## [Ru(HO2)(H2O)5]²⁺ in aqueous solution, octahedral, doublet, ligand bound by 1 O, protonated at O; ligand, in any protonation state: peroxide
B3LYP-D4/C-PCM with no outer waters results
Ru–O(ligand) bond length: 1.885 Å
r_min(Ru–O_water): 2.062 Å
largest Ru–Ow bond distance: 2.125 Å